When AgHfInMg (space group P4mm) is calculated with r²SCAN, the Drude plasma frequency is 4.59 eV, the root-mean-square Fermi velocity is 5.65 ×10⁵ m/s, the ρ_0 × λ is 13.9 ×10⁻¹⁶ Ω m², the ħω_p,min is 4.43 eV, the largest principal plasma frequency is 4.90 eV and the ρλ along the most favorable axis is 13.1 ×10⁻¹⁶ Ω m².